DFT results

* Pb4CaTe2Se3 (Cm): r2SCAN E_mix (ref. CaPb4Te5 and CaPb4Se5, both I4/m) 22.07 meV per atom